Formula	Symmetry	Theory	Result
triclinic Co-Ni-Rh compound Co5Ni2Rh2	No. 2	DFT (r2SCAN)	average volume of cobalt atoms by Bader partitioning 10.6 Å3; average volume of nickel atoms by Bader partitioning 11.0 Å3; average volume of rhodium atoms by Bader partitioning 14.7 Å3
monoclinic barium uranium niobium oxide (Ba2UNbO6)	No. 12	r2SCAN+U	average volume of barium atoms by Bader partitioning 23.3 Å3; average volume of uranium atoms by Bader partitioning 16.5 Å3; average volume of niobium atoms by Bader partitioning 9.9 Å3; average volume of oxygen atoms by Bader partitioning 13.9 Å3
Sc2ZrZnC	P4/mmm	DFT (r2SCAN)	average volume of scandium atoms by Bader partitioning 11.9 Å3; average volume of zirconium atoms by Bader partitioning 17.4 Å3; average volume of zinc atoms by Bader partitioning 32.5 Å3; average volume of carbon atoms by Bader partitioning 16.6 Å3
monoclinic Sr-Ca-Co compound SrCa3Co	No. 11	DFT (r2SCAN)	average volume of strontium atoms by Bader partitioning 45.6 Å3; average volume of calcium atoms by Bader partitioning 32.6 Å3; average volume of cobalt atoms by Bader partitioning 39.5 Å3
orthorhombic Cr-Co-Os compound CrCo2Os	No. 63	DFT (r2SCAN)	average volume of chromium atoms by Bader partitioning 9.4 Å3; average volume of cobalt atoms by Bader partitioning 10.8 Å3; average volume of osmium atoms by Bader partitioning 16.7 Å3
orthorhombic Ca-In-Al compound Ca6In5Al	No. 65	DFT (r2SCAN)	average volume of calcium atoms by Bader partitioning 15.5 Å3; average volume of indium atoms by Bader partitioning 40.5 Å3; average volume of aluminum atoms by Bader partitioning 38.1 Å3
NdAl3(BO3)4	R32	DFT (r2SCAN)	average volume of neodymium atoms by Bader partitioning 15.6 Å3; average volume of aluminum atoms by Bader partitioning 3.2 Å3; average volume of boron atoms by Bader partitioning 1.4 Å3; average volume of oxygen atoms by Bader partitioning 12.8 Å3
Y3Mg3PdGe2	P-62m	DFT (r2SCAN)	average volume of yttrium atoms by Bader partitioning 17.3 Å3; average volume of magnesium atoms by Bader partitioning 7.4 Å3; average volume of palladium atoms by Bader partitioning 46.7 Å3; average volume of germanium atoms by Bader partitioning 37.4 Å3
orthorhombic Y-Sn-Bi compound Y3Sn5Bi2	No. 65	r2SCAN+rVV10	average volume of yttrium atoms by Bader partitioning 17.5 Å3; average volume of tin atoms by Bader partitioning 30.7 Å3; average volume of bismuth atoms by Bader partitioning 31.5 Å3
MgSn2Bi	P21/m	r2SCAN+rVV10	average volume of magnesium atoms by Bader partitioning 8.5 Å3; average volume of tin atoms by Bader partitioning 28.4 Å3; average volume of bismuth atoms by Bader partitioning 43.3 Å3
tetragonal Ni-Rh-Zn compound Ni4Rh4Zn	No. 139	DFT (r2SCAN)	average volume of nickel atoms by Bader partitioning 10.9 Å3; average volume of rhodium atoms by Bader partitioning 14.7 Å3; average volume of zinc atoms by Bader partitioning 10.5 Å3
vacancy-ordered double perovskite Cs2PtI6	-	r2SCAN+rVV10	average volume of cesium atoms by Bader partitioning 37.9 Å3; average volume of platinum atoms by Bader partitioning 18.5 Å3; average volume of iodine atoms by Bader partitioning 44.8 Å3
rhombohedral rubidium potassium zinc bromide (RbK3Zn4Br12)	No. 155	r2SCAN+rVV10	average volume of rubidium atoms by Bader partitioning 31.0 Å3; average volume of potassium atoms by Bader partitioning 21.7 Å3; average volume of zinc atoms by Bader partitioning 17.3 Å3; average volume of bromine atoms by Bader partitioning 45.3 Å3
monoclinic cesium europium tungsten oxide (CsEuW2O8)	No. 15	DFT (r2SCAN)	average volume of cesium atoms by Bader partitioning 28.8 Å3; average volume of europium atoms by Bader partitioning 15.2 Å3; average volume of tungsten atoms by Bader partitioning 9.2 Å3; average volume of oxygen atoms by Bader partitioning 13.4 Å3
C13H12O5	P21	r2SCAN+rVV10	average volume of carbon atoms by Bader partitioning 9.3 Å3; average volume of hydrogen atoms by Bader partitioning 5.8 Å3; average volume of oxygen atoms by Bader partitioning 15.8 Å3
Ca2Co5B4	Fmmm	DFT (r2SCAN)	average volume of calcium atoms by Bader partitioning 11.9 Å3; average volume of cobalt atoms by Bader partitioning 12.2 Å3; average volume of boron atoms by Bader partitioning 9.6 Å3
PuZnPO	R-3m	DFT (r2SCAN)	average volume of plutonium atoms by Bader partitioning 19.1 Å3; average volume of zinc atoms by Bader partitioning 13.3 Å3; average volume of phosphorus atoms by Bader partitioning 23.5 Å3; average volume of oxygen atoms by Bader partitioning 13.2 Å3
tetragonal cesium iron fluoride (Cs2FeF5)	No. 123	r2SCAN+U	average volume of cesium atoms by Bader partitioning 34.4 Å3; average volume of iron atoms by Bader partitioning 7.2 Å3; average volume of fluorine atoms by Bader partitioning 15.6 Å3
monoclinic potassium thallium yttrium fluoride (KTl2YF6)	No. 14	DFT (r2SCAN)	average volume of potassium atoms by Bader partitioning 19.2 Å3; average volume of thallium atoms by Bader partitioning 30.7 Å3; average volume of yttrium atoms by Bader partitioning 12.2 Å3; average volume of fluorine atoms by Bader partitioning 17.1 Å3
tetragonal zirconium antimonide (Zr3Sb5)	No. 118	DFT (r2SCAN)	average volume of zirconium atoms by Bader partitioning 16.0 Å3; average volume of antimony atoms by Bader partitioning 29.0 Å3
tetragonal AlMoO(PO4)2	No. 130	r2SCAN+U	average volume of aluminum atoms by Bader partitioning 3.5 Å3; average volume of molybdenum atoms by Bader partitioning 10.4 Å3; average volume of phosphorus atoms by Bader partitioning 2.7 Å3; average volume of oxygen atoms by Bader partitioning 16.7 Å3
dry ice (CO2)	-	r2SCAN+rVV10	average volume of carbon atoms by Bader partitioning 4.1 Å3; average volume of oxygen atoms by Bader partitioning 18.0 Å3
Ni3Pt4Cu	Pmma	DFT (r2SCAN)	average volume of nickel atoms by Bader partitioning 9.9 Å3; average volume of platinum atoms by Bader partitioning 16.6 Å3; average volume of copper atoms by Bader partitioning 9.9 Å3
monoclinic calcium iridium phosphide (Ca4Ir8P7)	No. 11	DFT (r2SCAN)	average volume of calcium atoms by Bader partitioning 12.4 Å3; average volume of iridium atoms by Bader partitioning 20.1 Å3; average volume of phosphorus atoms by Bader partitioning 15.7 Å3
tetragonal chromium nickel germanide (CrNi15Ge4)	No. 123	DFT (r2SCAN)	average volume of chromium atoms by Bader partitioning 9.6 Å3; average volume of nickel atoms by Bader partitioning 10.7 Å3; average volume of germanium atoms by Bader partitioning 12.3 Å3
Tl2PbIn2Cl6	C2/m	r2SCAN+rVV10	average volume of thallium atoms by Bader partitioning 32.4 Å3; average volume of lead atoms by Bader partitioning 23.9 Å3; average volume of indium atoms by Bader partitioning 29.6 Å3; average volume of chlorine atoms by Bader partitioning 32.4 Å3
CaRhGa	Pnma	DFT (r2SCAN)	average volume of calcium atoms by Bader partitioning 13.6 Å3; average volume of rhodium atoms by Bader partitioning 25.3 Å3; average volume of gallium atoms by Bader partitioning 18.9 Å3
orthorhombic titanium silicide (TiSi)	No. 63	DFT (r2SCAN)	average volume of titanium atoms by Bader partitioning 10.7 Å3; average volume of silicon atoms by Bader partitioning 18.8 Å3
monoclinic SbNS2F6	No. 12	r2SCAN+rVV10	average volume of antimony atoms by Bader partitioning 8.1 Å3; average volume of nitrogen atoms by Bader partitioning 13.8 Å3; average volume of sulfur atoms by Bader partitioning 22.4 Å3; average volume of fluorine atoms by Bader partitioning 15.5 Å3
rhombohedral Rb3SbO3Se	No. 161	r2SCAN+rVV10	average volume of rubidium atoms by Bader partitioning 28.2 Å3; average volume of antimony atoms by Bader partitioning 15.7 Å3; average volume of oxygen atoms by Bader partitioning 21.3 Å3; average volume of selenium atoms by Bader partitioning 39.6 Å3
TlNiPuS3	Cmcm	DFT (r2SCAN)	average volume of thallium atoms by Bader partitioning 30.0 Å3; average volume of nickel atoms by Bader partitioning 12.6 Å3; average volume of plutonium atoms by Bader partitioning 18.8 Å3; average volume of sulfur atoms by Bader partitioning 26.9 Å3
LiFeF5	C2/c	r2SCAN+U	average volume of lithium atoms by Bader partitioning 3.2 Å3; average volume of iron atoms by Bader partitioning 6.4 Å3; average volume of fluorine atoms by Bader partitioning 14.3 Å3